DFT results

Re-Fe compound ReFe3 (#194), (0001) slab, 10.0 Å film | r2SCAN meta-GGA (remark: doubtful) | D(E) averaged from about 0.2 eV below to about 0.2 eV above E_F 1.165 states/eV per atom
GaAlN2 (P3m1), (11-20) surface, 7.9 Å film | DFT (PBE) | E_vac − E_CBM 3.6 eV
Ba3Hf2SnO9 (barium hafnium tin oxide) (#164), neutral Sn-on-Hf antisite defect, 30-atom cell | DFT (PBE) | average displacement of first-nearest-neighbor atoms away from the defect site 0.005 Å | largest atomic shift in the host crystal 0.026 Å
MoW2Te6 (molybdenum tungsten telluride), 2D form | WC (remark: doubtful: it includes the strain energy of another functional's geometry) | ΔE_mix vs. isostructural 2D MoTe2 and 2D WTe2 -1.045 meV/atom